Calculated properties

Task: estimate the HSE06+D3 result for SnCdTl2Te4 (I-42m, no. 121).
Answer: magnetization M 0.00 μB/atom

Q: What does r²SCAN give for Ga2Fe3Tc (Cmmm, no. 65)?
A: The magnetization M is 0.00 μB/atom.

Q: What does r²SCAN give for Rh4ULi3 (P4/mmm, no. 123)?
A: The magnetization M is 0.00 μB/atom.

Task: estimate the r²SCAN+rVV10 result for Zn3HgS4 (P-43m, no. 215).
Answer: magnetization M 0.00 μB/atom

Q: What does r²SCAN give for HgMg4S5 (R3m, no. 160)?
A: The magnetization M is 0.00 μB/atom.

Task: estimate the r²SCAN+rVV10 result for NpAs2 (P4/nmm).
Answer: magnetization M 0.00 μB/atom

Q: What does r²SCAN+U give for Ba8PbNi7F32 (P1) (remark: the magnetic order is undecided)?
A: The magnetization M is 0.04 μB/atom.

Task: estimate the r²SCAN result for Cd2Ta3N (P4132, no. 213).
Answer: magnetization M 0.00 μB/atom

Task: estimate the r²SCAN+rVV10 result for Zr2Hf2O (P-3m1, no. 164).
Answer: magnetization M 0.00 μB/atom

Task: estimate the r²SCAN result for In2ZnCu2S5 (Cm, no. 8).
Answer: magnetization M 0.00 μB/atom

Q: What does r²SCAN+U give for CaNi8Co3P8O32 (P1, no. 1) (remark: the magnetic order is undecided)?
A: The magnetization M is 0.13 μB/atom.

Task: estimate the r²SCAN result for L12 Pd3Sn (Pm-3m).
Answer: magnetization M 0.00 μB/atom